{"compound": "osmium diphosphide", "space_group": "Cmce, #64", "method": "rev-vdW-DF2", "density [g/cm³]": 9.61, "states at Fermi level [per eV per atom]": 0.03, "experimental value": "OsP2 (Pnnm): density = 9.541 g/cm³ (x-ray)"}
{"compound": "NaTiO(AsO4)", "space_group": "P2_1/c, #14", "method": "HSE06+D3", "computed band gap [eV]": 4.98}
{"compound": "Zr3BN", "space_group": "Cmcm, #63", "method": "r2SCAN", "volume [Å³ per atom]": 15.0}
{"compound": "CaInSn", "space_group": "P63mc", "system": "(10-12) surface", "method": "r2SCAN", "surface energy [J/m²]": 0.48}
{"compound": "Co2P", "space_group": "Fm-3m", "system": "(210) surface, no spin", "method": "r2SCAN", "work function [eV]": 5.05}
{"compound": "CaTe2", "space_group": "Pa-3, #205", "system": "(210) facet", "method": "r²SCAN+rVV10", "surface energy [J/m²]": 0.56}
{"compound": "Sr21La6O26", "space_group": "P1, #1", "method": "r2SCAN", "shear modulus [GPa]": 58, "Young's modulus [GPa]": 144}
{"compound": "fluorite-type CuAl2", "space_group": "Fm-3m", "system": "spin-orbit: if heavy", "method": "r2SCAN", "phonon-limited resistivity at 300 K along the best direction in r2SCAN, with any correction for spin-orbit coupling [μΩ cm]": 4.08, "ratio of the highest to the lowest resistivity by direction in r2SCAN, with any correction for spin-orbit coupling": 1.00, "phonon-limited resistivity at 77 K by Ziman's formula in r2SCAN, with any correction for spin-orbit coupling [μΩ cm]": 0.36, "rise of the phonon-limited resistivity with temperature at 300 K in r2SCAN, with any correction for spin-orbit coupling [% per K]": 0.405, "Drude lifetime of the electrons at 300 K in r2SCAN, with any correction for spin-orbit coupling [fs]": 18.0, "plasma energy in r2SCAN, with any correction for spin-orbit coupling [eV]": 8.17}
{"compound": "MgFeTi4O10", "space_group": "Amm2, #38", "method": "r²SCAN+U", "largest atomic moment [μB]": 3.40, "magnetisation [T]": 0.00, "lead of parallel spins over the best other order [meV per magnetic atom]": -12}
{"compound": "Co3Cu", "space_group": "Pm-3m, #221", "method": "PBEsol", "phonon-limited resistivity at 300 K along the best direction [μΩ cm]": 3.24, "mean spin polarisation of a current that phonons alone scatter [%]": 87, "size of the mean spin polarisation of a current that phonons alone scatter [%]": 87, "largest spin polarisation along any direction of a current that phonons alone scatter [%]": 87}
{"compound": "B2 LaMg", "space_group": "Pm-3m", "method": "anisotropic Eliashberg theory in r²SCAN", "superconducting temperature by anisotropic Eliashberg theory in r2SCAN [K]": 1.8}
{"compound": "Sr8LaHf3V6O27", "space_group": "P-31m", "system": "double counting: following, bands: r2scan, kelvin: 600", "method": "r²SCAN+DMFT at 600 K", "remark": "with mostly assumed scattering", "paramagnet's electronic thermal conductivity at 600 K by DMFT [W/(m K)]": 3.2}